With SevenNet-0 (machine-learned potential), we obtain for monoclinic HfW3Mo2N6 (hafnium tungsten molybdenum nitride) in C2/m, #12 a volume of 10.4 Å³ per atom.
Calculations on trigonal MoSiC2 in P3m1, #156 with MACE-MPA-0 (machine-learned potential) yield a volume of 11.5 Å³ per atom.